When a Ga atom (with a share of the trapped electrons; neighbours O at 1.86, 1.88 and 1.88 Å; nearest metal In at 2.70 Å; 3.15 Å from the defect) at interstitial H (charge -1; as a hydroxyl; nearest metals In at 2.4 Å, In at 2.5 Å, Zn at 2.6 Å, Zn at 2.8 Å and Ga at 3.1 Å) in reduced-density amorphous InGaZnO₄ (ρ = 5.24 g cm⁻³) is calculated with DFT-r2SCAN (remark: a learned potential made the glass; metals trap two of the electrons, and in HSE06 such forms are almost never as stable as charge +1; includes a lasting rearrangement of the glass), the increase in s-electron count within the atomic sphere relative to the same atom without the defect is 0.07.